## zinc-blende beryllium monosulfide (space group F4̄3m, cubic), Mn_Be center, site fraction 1/27
r2SCAN results
net spin moment of the cell: 5 μB
largest spin moment on one atom: 4.179 μB

## hexagonal Ti₄GaAlN₂(112̄0) slab (space group P6̄m2, hexagonal), d_slab = 4.5 Å
r2SCAN results
calculated band gap: 0.00 eV

## Y2Pt (space group Pnma), Zn substituting for Pt, 1 in 8
HSE06 results
density of states within about 0.4 eV of the Fermi level: 0.745 states/eV per atom

## rhombohedral BaRhAg₂In₄ (space group R3̄m, rhombohedral)
PBEsol results
bulk modulus: 60 GPa

## trigonal TlCdAsBr₆(112̄0) slab (space group P312, trigonal), d_slab = 6.9 Å
r2SCAN results
ionization energy: 7.01 eV

## monoclinic Ge₂Si(001) slab (space group P2/m, monoclinic), slab thickness 9.7 Å, H-passivated
HSE06 results
electron affinity: 3.31 eV

## LaTa6Sn6 (space group P6/mmm), neutral La interstitial, 26-atom cell
r2SCAN results
density of states within about 0.4 eV of the Fermi level: 0.414 states/eV per atom

## monoclinic MgCdZnO₃ (space group C2/m, monoclinic)
SevenNet-0 (machine-learned potential) results
shear modulus (Hill average): 49.71 GPa
Young's modulus (Hill average): 132.9 GPa
Poisson's ratio (Hill average): 0.337

## Mg9Si5 (space group P63/m), Li substituting for Mg (4-fold site), 1 in 18
SevenNet-l3i5 (machine-learned potential) results
substitution energy: -0.44 eV

## tetragonal Mg₂SiO₄ (dimagnesium silicate) (space group I4₁/amd, tetragonal), Nb_Mg center, site fraction 1/8
PBEsol+SOC results
remark: doubtful: the moment doesn't fit the electron count, so bands are partly filled on this k-mesh
net spin moment of the cell: 2.877 μB
largest spin moment on one atom: 1.888 μB
largest orbital moment on one atom, in size: 0.031 μB

## HfTeSe4 (space group P2/m), sheet, 2 layers
rVV10 results
remark: doubtful
mean electron effective mass: 0.20 m_e

## tetragonal Au₂CuIn (space group I4̄m2, tetragonal), Pb_In center, site fraction 1/9
r2SCAN+SOC results
remark: doubtful: it includes the strain energy of another functional's geometry
substitution energy: 1.14 eV

## tetragonal Nb₃B₂ (space group P4/mbm, tetragonal), Y_Nb center (6-fold site), site fraction 1/18
r2SCAN+D3(BJ)-ATM results
density of states within about 0.4 eV of the Fermi level: 0.360 states/eV per atom

## Ba2LaRuO6 (space group R-3), Lu substituting for Ba, 1 in 6
OFR2 results
remark: not the ground state
net spin moment of the cell: 8 μB
largest spin moment on one atom: 1.838 μB

## La5YSb6 (space group C2/m), (010) surface, 13.6 Å film
r2SCAN+SOC results
work function: 3.43 eV

## monoclinic Ba₄Au₂AsP (space group P2/m, monoclinic), Si_P center, site fraction 1/4
HSE03 results
net spin moment of the cell: 1 μB
largest spin moment on one atom: 0.219 μB

## tetragonal MgHfZrPd (space group P4mm, tetragonal)
PBEsol results
bulk modulus: 94 GPa

## hexagonal Sc₃NiGa₃Ge₂(101̄0) slab (space group P6̄2m, hexagonal), d_slab = 11.4 Å
LDA results
remark: doubtful: it includes the strain energy of another functional's geometry
surface energy: 1.27 J/m2

## tetragonal MgAg₂Cu (space group I4̄m2, tetragonal)
r2SCAN results
volume: 16.0 Å³/atom

## tetragonal La₅Ag₄Cu(110) slab (space group P4/mmm, tetragonal), d_slab = 7.8 Å
r2SCAN results
surface energy: 0.84 J/m2

## orthorhombic MgCu₂SiS₂Se₂ (space group Fmm2, orthorhombic)
HSE06 results
bulk modulus: 69 GPa

## Sr3YRhO6 (space group R-3c), Eu substituting for Y, 1 in 4
PBEsol+SOC results
net spin moment of the cell: 5.967 μB
largest spin moment on one atom: 6.073 μB
largest orbital moment on one atom, in size: 0.626 μB

## rhombohedral BaSrBiAt(112̄0) slab (space group R3m, rhombohedral), d_slab = 7.5 Å
HSE06 results
electron affinity: 2.71 eV

## cubic Sc₄Hf₄CoIr₃Cu₄ (space group P4̄3m, cubic)
PET-OMat-S (machine-learned potential) results
shear modulus (Hill average): 48.35 GPa
Young's modulus (Hill average): 130.1 GPa
highest zone-centre vibration of the computed cell: 254.3 cm⁻¹
energy of mixing from ScHfIrCu and ScHfCoCu in the F-43m structure: 1.739 meV/atom
Poisson's ratio (Hill average): 0.345
longitudinal speed of sound in a polycrystal: 4.323 km/s

## Rh2CuAl8 (space group C2/m), (010) surface, 13.6 Å film
HSE06 results
density of states within about 0.2 eV of the Fermi level: 0.222 states/eV per atom

## cubic Fr₂RbLuF₆ (space group Fm3̄m, cubic)
PBEsol results
Poisson's ratio (Hill average): 0.324
longitudinal speed of sound in a polycrystal: 2.804 km/s
transverse speed of sound in a polycrystal: 1.432 km/s
elastic Debye temperature: 170.4 K

## monoclinic Mg₂La₈In(001) slab (space group C2/m, monoclinic), d_slab = 15.2 Å
SOGGA results
remark: doubtful: it includes the strain energy of another functional's geometry
surface energy: 0.99 J/m2

## monoclinic Ti₈PdSi₂Sb₄ (space group C2, monoclinic), neutral Pd_Si center, 30-site supercell, all Δμ = 0 relative to the elemental phases
SevenNet-l3i5 (machine-learned potential) results
formation energy: 0.99 eV

## tetragonal Rh₄InSn₆(001) slab (space group I4̄2m, tetragonal), d_slab = 14.5 Å
HISS results
calculated band gap: 0.00 eV

## La3Ir7Rh2 (space group C2/m), Co substituting for Rh, 1 in 6
PET-OMat-S (machine-learned potential) results
substitution energy: 0.39 eV

## Pb2CoWO6 (space group C2/m), Fe substituting for Co, 1 in 4
SOGGA results
remark: not the ground state
net spin moment of the cell: 13 μB
largest spin moment on one atom: 3.796 μB

## Fe4Pd2Pt3 (space group Fmm2)
MACE-MPA-0 (machine-learned potential) results
formation energy: -0.13 eV/atom